Simulation summary

- amorphous InGaZnO$_4$ with a low mass density of 5.53 g cm⁻³, O atom (bonded to 2 Ga and 1 Zn; 2.64 Å from the defect) at an O vacancy holding two H (charge +2; as one H on metal and a hydroxyl; the missing O was bonded to 1 In, 1 Ga and 1 Zn; nearest metals Zn at 1.9 Å, In at 2.1 Å, Ga at 2.7 Å, Zn at 3.4 Å and Zn at 3.4 Å): r²SCAN (remark: such values missed their lab check; a learned potential made the glass) quadrupole coupling C_Q of ¹⁷O 5.89 MHz, field-gradient asymmetry η 0.26